DFT results

## CdZn₂BiSb (space group P-3m1, #164), biaxial ε_∥ = -1%, (0001) plane
PBEsol results
volume per atom: 23.9 Å³ per atom